{"formula": "otherwise H-terminated Si(001)-2×1", "case": "band of the wag of GeH2 bonded to two Si (mixed with the twist of GeH2 bonded to two Si; one mode per cell) at the reacting site before the step Cl* + H* → HCl(g) (with both atoms from the first of two neighbouring top atoms that aren't dimerised (SiH-Cl and GeH-H); each site atom also has an outer H), 2.4 nm² cell", "xc": "GGA-PBEsol", "harmonic vibrational wavenumber ν̃ [cm⁻¹]": 562}
{"formula": "alpha-quartz SiO2", "sg": "P3_221", "case": "vacancy-F pair (Va_Si–F_O), charge -3, C1 symmetry, local vibrational mode: the only one found about its light atoms, mainly a stretch of Si-F, in a phonon gap", "xc": "PBEsol at r²SCAN's lattice", "remark": "its lab check passed, but had no case like this; further local modes may be missing", "ω_harm [cm⁻¹]": 943}